Relaxed structures from a DFT study of Rh(CH2CHCH2)(CO)2 adsorbed on Si-terminated MnP-type RhSi(011) (axes b < a < c) precovered with 3.8 CH2CHCH2 per nm²

They can include metastable forms and reference structures, such as a clean host or a free molecule. Learned potentials proposed many of the starting structures, and made any amorphous part.

A slab (C23H35O2Rh49Si48), relaxed in rev-vdW-DF2 with the first 48 atoms held:
157
Lattice="13.2151 0 0 -5.5688 11.9845 0 0 0 27.5" pbc="T T F"
Si 12.645 1.027 6
Si 5.431 1.414 6
Si 7.949 4.023 6
Si 0.735 4.41 6
Si 3.253 7.019 6
Si 9.255 7.406 6
Si -1.443 10.016 6
Si 4.559 10.403 6
Rh 10.353 0.718 6.726
Rh 1.421 2.201 6.726
Rh 5.657 3.714 6.726
Rh 9.94 5.197 6.726
Rh 0.961 6.71 6.726
Rh 5.244 8.194 6.726
Rh -3.735 9.707 6.726
Rh 0.548 11.19 6.726
Rh 3.475 0.243 6.992
Rh 7.711 1.756 6.992
Rh -1.221 3.239 6.992
Rh 3.015 4.752 6.992
Rh 7.298 6.235 6.992
Rh -1.681 7.748 6.992
Rh 2.602 9.231 6.992
Rh 6.838 10.744 6.992
Si 3.701 2.543 7.718
Si 9.702 2.93 7.718
Si -0.995 5.539 7.718
Si 5.006 5.926 7.718
Si 7.524 8.535 7.718
Si 0.31 8.922 7.718
Si 2.828 11.531 7.718
Si -4.386 11.918 7.718
Si 0.161 2.173 8.795
Si 6.162 2.559 8.795
Si 8.68 5.169 8.795
Si 1.466 5.556 8.795
Si 3.984 8.165 8.795
Si -3.23 8.552 8.795
Si -0.712 11.161 8.795
Si 5.289 11.548 8.795
Rh 6.848 0.35 9.521
Rh 11.084 1.863 9.521
Rh 2.152 3.346 9.521
Rh 6.388 4.859 9.521
Rh -2.544 6.343 9.521
Rh 1.692 7.856 9.521
Rh 5.975 9.339 9.521
Rh -3.004 10.852 9.521
Rh 8.443 2.939 9.716
Rh 8.062 7.39 9.692
Rh -0.942 8.935 9.721
Rh 7.575 11.942 9.735
Rh 4.25 1.436 9.77
Rh -0.457 4.392 9.834
Rh 3.761 5.943 9.808
Rh 3.364 10.398 9.753
Si 9.112 0.742 10.439
Si 8.245 9.718 10.434
Si 1.944 1.085 10.5
Si 10.478 4.045 10.523
Si -0.259 6.715 10.48
Si 5.77 7.082 10.47
Si 1.033 10.084 10.526
Si 4.399 3.722 10.586
Si 0.94 3.385 11.636
Si 6.947 3.783 11.647
Si 4.78 9.333 11.644
Si 5.606 0.381 11.658
Si 11.645 0.828 11.69
Si 9.481 6.361 11.653
Si 2.25 6.716 11.661
Si -2.435 9.777 11.68
Rh 7.142 6.16 12.121
Rh -1.668 7.552 12.147
Rh 3.269 0.102 12.171
Rh 7.7 1.532 12.166
Rh 2.396 9.088 12.19
Rh 6.835 10.528 12.158
Rh 2.99 4.529 12.348
Rh 8.849 8.541 12.342
Rh 9.204 4.107 12.447
Rh 4.126 11.479 12.374
Rh 0.657 1.073 12.474
Rh 5.016 2.526 12.596
Rh -1.366 3.148 12.593
Rh 0.325 5.611 12.628
Rh 4.461 7.111 12.555
Rh -0.211 10.147 12.608
Si 9.859 1.867 13.228
Si 5.293 4.97 13.226
Si 6.641 8.297 13.188
Si 1.881 11.255 13.187
Si -2.11 5.457 13.35
Si 0.456 7.939 13.295
Si -4.223 10.823 13.278
Si 2.84 1.929 13.6
Rh 0.971 3.413 14.118
H 3.716 9.258 14.375
H 7.304 2.018 14.494
C 1.32 5.321 14.454
C 3.623 8.181 14.473
C 6.216 1.977 14.587
C -0.983 3.154 14.572
H -1.924 8.935 14.689
C 3.986 11.668 14.655
H 5.772 1.008 14.796
C 4.754 7.461 14.845
H 2.66 7.779 14.764
H 4.734 10.885 14.832
H -1.504 11.361 14.77
C 5.539 3.129 14.94
C 6.068 4.495 14.944
H 7.159 4.567 14.852
C -0.909 9.298 14.879
C -0.682 10.656 14.877
C 10.015 1.054 14.969
C 6.092 8.109 15.012
C 2.563 11.338 14.991
H 11.08 1.05 15.215
C -2.414 5.91 15.203
C 0.144 8.285 15.166
C -4.28 10.563 15.197
H 4.571 6.495 15.314
H -2.425 7.01 15.252
H 0.229 11.033 15.34
H 0.034 0.393 15.357
H 4.554 3.034 15.367
O 1.769 5.948 15.361
H 8.776 9.491 15.404
C 2.92 1.629 15.515
H 6.816 7.451 15.516
H 6.035 9.067 15.549
H 2.451 10.356 15.474
H 7.672 0.121 15.632
O 11.606 3.157 15.582
H -3.301 10.819 15.634
H -1.502 5.567 15.724
H -0.22 7.412 15.716
H 1.006 8.719 15.692
H 2.217 0.823 15.754
H 9.458 1.561 15.774
H 9.419 4.296 15.812
H 5.721 5.074 15.809
C 7.843 11.389 15.81
C 2.321 2.938 15.929
C 9.591 5.376 15.887
H 3.882 1.391 15.993
H 2.966 3.82 15.992
C 1.029 3.049 16.395
H 0.446 2.157 16.619
C 8.752 6.127 16.61
H 8.918 7.201 16.735
H 0.665 3.987 16.816
C 7.059 11.023 16.83
H 7.891 5.695 17.123
H 6.284 11.687 17.219
H 7.177 10.055 17.325

A slab (C18H30Rh48Si48), relaxed in rev-vdW-DF2 with the first 48 atoms held:
144
Lattice="13.2151 0 0 -5.5688 11.9845 0 0 0 27.5" pbc="T T F"
Si 12.645 1.027 6
Si 5.431 1.414 6
Si 7.949 4.023 6
Si 0.735 4.41 6
Si 3.253 7.019 6
Si 9.255 7.406 6
Si -1.443 10.016 6
Si 4.559 10.403 6
Rh 10.353 0.718 6.726
Rh 1.421 2.201 6.726
Rh 5.657 3.714 6.726
Rh 9.94 5.197 6.726
Rh 0.961 6.71 6.726
Rh 5.244 8.194 6.726
Rh -3.735 9.707 6.726
Rh 0.548 11.19 6.726
Rh 3.475 0.243 6.992
Rh 7.711 1.756 6.992
Rh -1.221 3.239 6.992
Rh 3.015 4.752 6.992
Rh 7.298 6.235 6.992
Rh -1.681 7.748 6.992
Rh 2.602 9.231 6.992
Rh 6.838 10.744 6.992
Si 3.701 2.543 7.718
Si 9.702 2.93 7.718
Si -0.995 5.539 7.718
Si 5.006 5.926 7.718
Si 7.524 8.535 7.718
Si 0.31 8.922 7.718
Si 2.828 11.531 7.718
Si -4.386 11.918 7.718
Si 0.161 2.173 8.795
Si 6.162 2.559 8.795
Si 8.68 5.169 8.795
Si 1.466 5.556 8.795
Si 3.984 8.165 8.795
Si -3.23 8.552 8.795
Si -0.712 11.161 8.795
Si 5.289 11.548 8.795
Rh 6.848 0.35 9.521
Rh 11.084 1.863 9.521
Rh 2.152 3.346 9.521
Rh 6.388 4.859 9.521
Rh -2.544 6.343 9.521
Rh 1.692 7.856 9.521
Rh 5.975 9.339 9.521
Rh -3.004 10.852 9.521
Rh 8.431 2.936 9.697
Rh -0.464 4.394 9.715
Rh 8.06 7.386 9.715
Rh -0.944 8.934 9.73
Rh 7.562 11.919 9.705
Rh 4.256 1.421 9.767
Rh 3.762 5.958 9.777
Rh 3.368 10.402 9.757
Si 9.105 0.74 10.441
Si 8.257 9.709 10.448
Si 1.941 1.066 10.473
Si 4.429 3.723 10.5
Si 10.453 4.086 10.45
Si -0.284 6.714 10.477
Si 5.777 7.071 10.51
Si 1.03 10.077 10.549
Si 5.627 0.342 11.695
Si 11.657 0.808 11.686
Si 0.894 3.422 11.655
Si 6.913 3.79 11.68
Si 9.481 6.393 11.713
Si 2.254 6.732 11.693
Si 4.786 9.34 11.672
Si -2.402 9.803 11.72
Rh 3.285 0.145 12.237
Rh 7.708 1.531 12.159
Rh -1.42 3.165 12.179
Rh 3.006 4.507 12.227
Rh 7.126 6.161 12.219
Rh -1.681 7.559 12.199
Rh 2.415 9.11 12.193
Rh 6.853 10.556 12.158
Rh 0.672 1.124 12.44
Rh 9.167 4.123 12.386
Rh 0.273 5.575 12.435
Rh 8.855 8.584 12.387
Rh 4.156 11.516 12.393
Rh 5.005 2.513 12.543
Rh 4.475 7.097 12.563
Rh -0.177 10.124 12.681
Si 2.655 2.305 13.034
Si 9.889 1.96 13.163
Si 6.634 8.339 13.21
Si 1.93 11.262 13.238
Si 5.226 4.933 13.253
Si -2.019 5.296 13.284
Si 0.537 7.846 13.272
Si -4.197 10.892 13.28
C 5.997 1.904 14.588
H 7.058 2.173 14.583
H 3.279 8.763 14.632
H 5.755 0.85 14.694
C 3.666 7.747 14.734
C 4.124 11.871 14.653
H -1.755 8.645 14.832
H 4.894 11.113 14.825
C 5.052 2.857 14.917
H 2.934 6.956 14.903
C 10.109 1.29 14.951
C 4.991 7.535 15.047
C -0.751 9.052 15.001
C -0.578 10.421 15.016
H -1.439 11.087 14.983
C 2.716 11.465 15.009
C 5.358 4.304 15.083
C 6.079 8.53 15.05
H 11.176 1.381 15.203
C -2.275 5.329 15.205
C 0.357 8.073 15.183
H 5.744 9.558 15.239
C -4.154 10.8 15.22
H 4.068 2.516 15.25
H 8.974 4.353 15.361
H 5.285 6.541 15.37
H -1.731 4.428 15.547
H 6.371 4.472 15.481
H -3.37 10.081 15.513
H 8.089 10.37 15.507
H 2.695 10.498 15.538
H 0.335 10.829 15.451
H 7.782 0.233 15.637
C 9.512 5.279 15.608
H -1.777 6.212 15.631
H 9.494 1.798 15.71
H 4.618 4.784 15.739
H 0.063 7.158 15.71
H 6.895 8.267 15.736
H 1.241 8.521 15.655
H 2.622 0.566 15.791
C 1.609 0.146 15.851
C 8.839 6.274 16.201
C 0.648 0.882 16.422
H 12.84 0.507 16.51
H 7.783 6.174 16.457
H 9.327 7.218 16.462
H 0.849 1.875 16.827
